Simulation summary

HSE run on GaN, calcium–silicon complex (Ca_{Ga}–Si_{Ga}), net spin 1 μB at charge +1 and 0 μB at charge 0 finished: transition level above valence band (+1/0) = 0.22 eV, transition level below conduction band (+1/0) = 2.99 eV
DD-RSH-CAM run on ordered In₀.₅Al₀.₅P [#115], arsenic substituting for indium (As_{In}) finished: transition level above valence band (+2/+1) = 0.83 eV, transition level below conduction band (+2/+1) = 1.54 eV, transition level above valence band (+1/0) = 1.19 eV, transition level below conduction band (+1/0) = 1.18 eV
r2SCAN+rVV10 with HSE06 band edges + a polaron self-interaction correction run on ordered Mg₀.₅Zn₀.₅Se [#115], strontium substituting for zinc (Sr_{Zn}), an ordered alloy (remark: a charge may not be stable; the host's gap may be too narrow) finished: transition level above valence band (+1/0) = 0.10 eV, transition level below conduction band (+1/0) = 2.84 eV
DD-r2SCAN run on ZnO, osmium substituting for zinc (Os_{Zn}), net spin 2 μB at charge +2 and 3 μB at charge +1, in a metastable form at charge +2 (remark: the spin is unsure) finished: transition level above valence band (+2/+1) = 2.39 eV, transition level below conduction band (+2/+1) = 0.96 eV
DD-r2SCAN run on HfSiO4 [I41/amd], Cu on Hf's site, net spin 2 μB at charge -1 and 1 μB at charge -2 finished: transition level above valence band (-1/-2) = 2.14 eV, transition level below conduction band (-1/-2) = 6.45 eV
HSE run on WO3 [P21/c], Ir on W's site (remark: spin-orbit coupling matters here, and is left out; less sure for a partly filled d or f shell; a charge may not be stable; the host's gap is unsure) finished: transition level above valence band (+3/+2) = 0.15 eV, transition level below conduction band (+3/+2) = 3.01 eV, transition level above valence band (+2/+1) = 0.83 eV, transition level below conduction band (+2/+1) = 2.33 eV, transition level above valence band (+1/0) = 0.87 eV, transition level below conduction band (+1/0) = 2.30 eV
r2SCAN+rVV10 with spin–orbit coupling run on a vacancy of B beside O on N's site in free-standing monolayer h-BN (remark: such values missed their lab check) finished: transition level above valence band (0/-1) = 2.35 eV, transition level relative to the vacuum level (0/-1) = -3.69 eV
HSE run on freestanding 1T-ZrS₂ monolayer with one S adatom (remark: one charge is never the lowest in HSE06 (negative U); such values missed their lab check) finished: transition level above valence band (0/-1) = 2.12 eV, transition level below conduction band (0/-1) = -0.06 eV
HSE06 on r2SCAN geometries run on an extra Mn atom in hydrogenated amorphous silicon nitride (SiN:H) with 20% H, mean over cells' lowest sites (remark: not checked against measurements; the glass is a bond-switching model; the guest binds to a flaw of the glass in some cells; inside a band) finished: transition level above valence band (+3/+2) = -0.32 eV
HSE run on hexagonal GeO₂, iron interstitial (Feᵢ) (remark: a lower state may be missing; less sure for a partly filled d or f shell; the host's gap may be too narrow; this method missed its lab check) finished: transition level above valence band (+3/+2) = 0.92 eV, transition level below conduction band (+3/+2) = 4.66 eV, transition level above valence band (+2/0) = 4.36 eV, transition level below conduction band (+2/0) = 1.22 eV
DD-r2SCAN run on α-Al2O3 [R-3c], Cu on Al's site, net spin 1 μB at charge -1 and 0 μB at charge -2 finished: transition level above valence band (-1/-2) = 6.48 eV, transition level below conduction band (-1/-2) = 3.67 eV
DD-RSH-CAM run on ordered AlSb₀.₇₅As₀.₂₅ [#215], niobium substituting for aluminum (Nb_{Al}), an ordered alloy (remark: spin-orbit coupling matters here, and is left out; less sure for a partly filled d or f shell; a charge may not be stable) finished: transition level above valence band (0/-1) = 1.40 eV, transition level below conduction band (0/-1) = 0.07 eV
DD-RSH-CAM run on Zn4SeS3 [P-43m], Y on Zn's site, an ordered alloy (remark: a charge may not be stable; this method missed its lab check) finished: transition level above valence band (+1/0) = 3.46 eV, transition level below conduction band (+1/0) = 0.24 eV, transition level above valence band (0/-1) = 3.48 eV, transition level below conduction band (0/-1) = 0.22 eV
r2SCAN+rVV10 with HSE06 band edges run on As2Se3 [C2/m], interstitial Co (remark: a lower state may be missing; less sure for a partly filled d or f shell; a charge may not be stable; this method missed its lab check) finished: transition level above valence band (+3/+2) = 0.05 eV, transition level below conduction band (+3/+2) = 1.01 eV, transition level above valence band (+2/+1) = 0.08 eV, transition level below conduction band (+2/+1) = 0.98 eV, transition level above valence band (+1/0) = 0.81 eV, transition level below conduction band (+1/0) = 0.25 eV
DD-PBE0 on r2SCAN geometries run on single extra Mo atom in B- and P-containing silicate glass (BPSG) with 3 B and 2 P per 14 Si, mean over cells' lowest sites (remark: not checked against measurements; the glass is a bond-switching model; this method may prefer other sites) finished: transition level above valence band (+2/+1) = 5.71 eV
r²SCAN run on amorphous MgSiO₃ with one added La atom, mean over cells' lowest sites (remark: not checked against measurements; a learned potential made the glass; charge or spin leaves the guest in some cells) finished: transition level above valence band (+1/0) = 4.35 eV
HISS run on m-ZrO₂, carbon substituting for oxygen (C_{O}), on the O site with 3 Zr neighbours at a mean 2.09 Å, net spin 0 μB at charge +6 and 1 μB at charge +5 (remark: it has rearranged away from the named sites; one charge is never the lowest (negative U); an unsure charge correction; this method missed its lab check) finished: transition level above valence band (+6/+5) = 3.54 eV, transition level below conduction band (+6/+5) = 2.60 eV
DD-RSH-CAM run on zinc-blende ZnS [F-43m], interstitial Cr (remark: a lower state may be missing; less sure for a partly filled d or f shell; this method missed its lab check) finished: transition level above valence band (+2/+1) = 1.76 eV, transition level below conduction band (+2/+1) = 2.34 eV
dielectric-dependent range-separated hybrid r2SCAN run on V_Se–N_Se vacancy–substitution complex, coplanar, in isolated monolayer 2H-WSe₂ (remark: a charge is only barely stable; such values missed their lab check) finished: transition level above valence band (+1/0) = 0.12 eV, transition level below conduction band (+1/0) = 2.46 eV, transition level relative to the vacuum level (+1/0) = -5.65 eV
r²SCAN run on InGaZnO₄ [#10], lithium–nitrogen complex (Li_{Zn}–N_{O}), with its cations ordered, on the O site with 2 Ga + 2 Zn neighbours at a mean 2.03 Å, net spin 1 μB at charge -1 and 0 μB at charge -2 (remark: the pair isn't bound at some charges; one charge would lose its carrier to a band; this method missed its lab check) finished: transition level above valence band (-1/-2) = 2.00 eV, transition level below conduction band (-1/-2) = -0.21 eV
HSE run on ordered Mg₀.₂₅Zn₀.₇₅Se [#215], molybdenum substituting for magnesium (Mo_{Mg}), an ordered alloy (remark: less sure for a partly filled d or f shell; a charge may not be stable; the host's gap may be too narrow) finished: transition level above valence band (0/-1) = 2.59 eV, transition level below conduction band (0/-1) = 0.05 eV
HISS run on Si, platinum–antimony complex (Pt_{Si}–Sb_{Si}), net spin 0 μB at charge +1 and 1 μB at charge 0 (remark: this method missed its lab check) finished: transition level above valence band (+1/0) = 0.69 eV, transition level below conduction band (+1/0) = 0.74 eV
DD-r2SCAN run on ordered Hf₀.₅Zr₀.₅O₂ [#7], yttrium–hydrogen complex (Y_{Hf}–Hᵢ), an ordered alloy, in its lowest form at each charge (remark: not checked against measurements) finished: transition level above valence band (0/-2) = 4.39 eV, pressure coefficient of the transition level's height above the valence band (0/-2) = 6 meV/GPa, pressure coefficient of the transition level's depth below the conduction band (0/-2) = 8 meV/GPa
DD-r2SCAN run on bixbyite In₂O₃ [#206], selenium substituting for oxygen (Se_{O}), net spin 1 μB at charge +3 and 0 μB at charge +2, in a metastable form at charge +2 (remark: it has rearranged away from the named sites; one charge is never the lowest (negative U)) finished: transition level above valence band (+3/+2) = 1.56 eV, transition level below conduction band (+3/+2) = 1.96 eV